According to LAK on r2SCAN geometries, an O atom (bonded to 1 Ga and 2 Zn; 2.81 Å from the defect) at an O vacancy (charge 0; the missing O was bonded to 2 Ga and 1 Zn; nearest metals Ga at 2.1 Å, Ga at 2.4 Å, Zn at 2.6 Å, In at 3.6 Å and In at 3.6 Å) in InGaZnO4 (amorphous, low density, 4.75 g/cm³) (remark: such values missed their lab check; a learned potential made the glass) has a quadrupole coupling C_Q of ¹⁷O of -4.06 MHz.